GaN, Sr(Ga) center, charge +1, spin 1, about Cs symmetry, nucleus: Ga with 4 N at 1.91 to 1.99 Å, 1.99 Å from the atom with the most spin, mean of 2 alike
functional: PBEsol on HSE06 geometries
remark: the isotropic part lacks core polarization
A_iso(⁶⁹Ga): -27.6 MHz
axial hyperfine coupling constant b of ⁶⁹Ga (with A∥ = a + 2b): -1.04 MHz

beta-Ga2O3 (C2/m), Sn on Ga's site next to interstitial O, charge 0, spin 1/2, on the Ga site with 6 O at a mean 2.00 Å, about C1 symmetry, nucleus: Ga with 6 O at 1.86 to 2.20 Å, 3.37 Å from the atom with the most spin
functional: PBEsol on HSE06 geometries
remark: this charge is never the stable one; the isotropic part lacks core polarization
A_iso(⁶⁹Ga): -28.4 MHz
axial hyperfine coupling constant b of ⁶⁹Ga (with A∥ = a + 2b): 0.81 MHz

GaP, Os(Ga) center, charge 0, spin 1/2, about C3v symmetry, nucleus: Ga with 4 P at 2.36 to 2.37 Å, 3.93 Å from the atom with the most spin, mean of 3 alike
functional: DD-PBE0 on HSE06 geometries
remark: the isotropic part lacks core polarization
A_iso(⁶⁹Ga): 207 MHz
axial hyperfine coupling constant b of ⁶⁹Ga (with A∥ = a + 2b): 8.90 MHz

zinc-blende GaAs (F-43m), interstitial Ti, charge +2, spin 1, about C3v symmetry, nucleus: Ga with 4 As at 2.44 to 2.49 Å, 4.7 Å from the atom with the most spin, mean of 6 alike
functional: r2SCAN on HSE06 geometries
remark: the isotropic part lacks core polarization; in a test radical the isotropic part was over 25% off the all-electron value
A_iso(⁶⁹Ga): 12.8 MHz
axial hyperfine coupling constant b of ⁶⁹Ga (with A∥ = a + 2b): 0.67 MHz